Simulation summary

Formula; Theory; Remark; Site-to-site scatter (1σ) next to voids of the energy to dissociate the molecule into two OH groups [eV]
single added water, H₂O or 2OH, in amorphous Ga–Zn–O (Ga:Zn = 1:1 at.); HSE06 (relaxed in HSE06); "a learned potential made the glass; not checked against measurements, and a related check on crystals missed"; 0.29